DFT results

When NiCrO3 in R32 is calculated with r2SCAN+U, the ΔHf is -1.7 eV/atom.
We ran r²SCAN on Cs₃Co₅Fe₂Se₁₀ in #119 and found that its ΔHf is -0.6 eV/atom.
When K₃Mn₂Cl₇ in #139 is calculated with r2SCAN+U, the calculated density is 2.46 g/cc and the formation energy ΔEcp relative to the most competing phases is 14 meV atom⁻¹. Experiment gives K3Mn2Cl7 (I4/mmm) a density of 2.47 g/cm³ (K3Mn2Cl7 type, tetragonal, X-ray density).
We ran r2SCAN+rVV10 on LaMnAsO in R-3m and found that its ΔHf is -2.1 eV/atom.
We ran r²SCAN on Sr₃AlO₄F in #140 and found that its net magnetic moment μ is 0.0 μB/atom.
When Ti₃V₂Fe₄Sn₃ in #164 is calculated with r²SCAN, the ΔHf is -0.1 eV/atom.
We ran r²SCAN on CaZnOSe in #186 and found that its ΔHf is -2.0 eV/atom.
We ran r²SCAN on LaMnSiF in R-3m and found that its highest magnetic moment on any atom is 3.84 μB, its volume magnetization μ0M is 0.00 T, its spin polarization ratio at the Fermi energy (absolute value) is 0.0 % and its energy gain of the FM state over the most stable alternative spin configuration is -183 meV per magnetic atom.
We ran HSE06 on YZnPO in P63mc and found that its theoretical direct gap Eg^dir is 1.76 eV.
When Mn4PCl5 in I41/amd is calculated with r2SCAN+U, the net magnetic moment μ is 0.0 μB/atom.
We ran r2SCAN+U on MnMo2Cl6 in P42/mmc and found that its mean atomic volume is 25 Å^3/atom.
When CuNi₃O₄ in #129 is calculated with PBE+U, the highest magnetic moment on any atom is 1.68 μB, the volume magnetization μ0M is 0.00 T, the spin polarization ratio at the Fermi energy (absolute value) is 0.0 % and the energy gain of the FM state over the most stable alternative spin configuration is -52 meV per magnetic atom.
We ran r²SCAN on YFe₂B₂ in #139 and found that its ΔHf is -0.3 eV/atom.
When scheelite SrWO₄ is calculated with r²SCAN, the misfit strain for the best simple symmetry-preserving match to Ge(001) is 4.5 %.
When Cs₂RbMoO₃F₃ in #160 is calculated with r²SCAN, the mean atomic volume is 20 Å^3/atom.
We ran r²SCAN on Sr₂TcO₄ in #139 and found that its epitaxial strain on iron (001) at the optimal symmetry-conserving lattice match is 3.3 %, its MCIA on the iron (001) substrate for mismatch up to 2% is 140 Å², its misfit strain for the best simple symmetry-preserving match to Fe(001) is 3.3 % and its strain ε at the optimal simple lattice match with Fe(001) is 3.3 %.
When B2 ZrCo in #221 is calculated with PBEsol (remark: the magnetic order is undecided), the highest magnetic moment on any atom is 0.30 μB, the volume magnetization μ0M is 0.10 T, the spin polarization ratio at the Fermi energy (absolute value) is 12 % and the energy gain of the FM state over the most stable alternative spin configuration is 0.0 meV per magnetic atom.
When Ta₃Co₅B₂ in #127 is calculated with r²SCAN, the mean atomic volume is 12 Å^3/atom.
We ran r²SCAN on Fe5Co4Rh in P4/mmm and found that its ΔHf is -0.2 eV/atom.
We ran r²SCAN on Li2HfO3 in C2/m and found that its net magnetic moment μ is 0.0 μB/atom.
When B2 ScRu is calculated with PBEsol, the shear modulus G is 58 GPa and the Young's modulus is 154 GPa. Experimentally, ScRu (Pm-3m) has a Young's modulus of 155 GPa (B2).
We ran r2SCAN+U+rVV10 on CsMnCl₄ in #123 and found that its ΔHf is -1.6 eV/atom.
We ran r²SCAN on tetragonal spinel CuMn₂O₄ and found that its net magnetic moment μ is 0.0 μB/atom.